{"formula": "potassium magnesium phosphide KMg₄P₃", "sg": "No. 166", "xc": "DFT (PBEsol)", "electron effective mass m* [m₀]": 0.36}
{"formula": "zirconium titanium palladium silicide ZrTiPd₂Si₂", "sg": "No. 115", "xc": "Hartree-Fock", "highest Gamma-point phonon wavenumber of the calculated cell [cm⁻¹]": 352.3}
{"formula": "Ruddlesden-Popper ZrBa₂O₄", "case": "shear strain of +6.75% between the [110] and [001] directions", "xc": "PET-OMAD-S (machine-learned potential)", "energy relative to the unstrained structure [meV per atom]": 10.66, "shear stress [GPa]": 3.059}
{"formula": "intermetallic Ag₂Zn", "sg": "No. 139", "case": "ε_biax = +1.2% in the (100) plane", "xc": "DFT (PBEsol)", "remark": "without LO-TO splitting", "highest-frequency Γ mode without LO–TO splitting [cm⁻¹]": 172}